Computed values

Formula; Symmetry; Case; Functional; Remark; Result; lab value
Ta3Be2; P4/mbm, no. 127; -; LDA; -; average volume per atom 13.5 Å³/atom; -
ZnMgNBr; R3m, no. 160; 1.5 GPa; RPBE+D3; -; average volume per atom 15.2 Å³/atom; -
In5AlN4P2; Cm; -; PET-OMat-S (machine-learned potential); without LO-TO splitting; highest phonon wavenumber at q = 0 (without LO–TO splitting) 635 1/cm; -
rock-salt TlBr; -; uniaxial strain ε = -1.2% along [001]; HSE06@PBE; -; calculated VBM–CBM gap 2.46 eV; unstrained TlBr (phase not stated): band gap 2.66 eV (single crystal, 4.2 K, indirect)
GaAlAs2; P3m1; on the lattice of GaAlP2; PET-MAD-S 1.6 (machine-learned potential); -; "shear modulus (VRH average) 40.94 GPa; Hill Young's modulus EH 109.5 GPa; elastic tensor component C11 172.9 GPa; elastic tensor component C12 88.63 GPa; elastic tensor component C13 70.85 GPa; elastic tensor component C33 207.5 GPa"; -
NbTaCN; P-6, no. 174; uniaxial strain ε = -1% along [0001]; PBE; -; average lateral strain 0.231 %; -
Co2Cu; P-6m2, no. 187; -; r²SCAN; -; net magnetization 1.16 μ_B/atom; -
YScO3; R32, no. 155; -; MACE-MPA-0 (machine-learned potential); -; average volume per atom 13.4 Å³/atom; -